Calculated properties

* Ag2Cl6KSb (R-3, no. 148): MS2 calculated direct gap Eg,dir 3.321 eV
* AlCdInSeTe3 (P1, no. 1): r2SCAN+D3(BJ)-ATM low-frequency dielectric constant 10
* O6Os2Sr (P-31m, no. 162), (0001) in-plane biaxial strain of +1%: r2SCAN (remark: without LO-TO splitting) highest Γ-point phonon frequency 675 cm⁻¹
* FeGaGe (F-43m, no. 216): SevenNet-l3i5 (machine-learned potential) longitudinal sound velocity vl (polycrystalline) 3.402 km/s, polycrystalline shear wave velocity 0.946 km/s, Debye temperature from elastic constants 129.4 K